DFT results

Q: What does HSE give for a Ni atom occupying a Si lattice site in 4H-silicon carbide (4H polytype, charge -2, spin 1, on the hexagonal site of Si, about C3v symmetry, nucleus: C with 4 Si at 1.87 to 1.91 Å, 4.74 Å from the atom with the most spin, mean of 3 alike)?
A: The ¹³C isotropic hyperfine parameter a_iso is 0.66 MHz, the anisotropic ¹³C HFC A_aniso (A∥ = A_iso + 2A_aniso) is 0.27 MHz, the atomic spin population (Voronoi partitioning) is 0.002 electrons and the p contribution to the site's PAW-sphere spin magnetisation is 0.001 electrons.